First-principles data

Ge diffusion along the Σ5 (310)[001] symmetric tilt grain boundary in fcc Cu by DFT (r2SCAN) (remark: this method missed its lab check) -> segregation energy from its most stable site in bulk Cu (negative if bound) -0.39 eV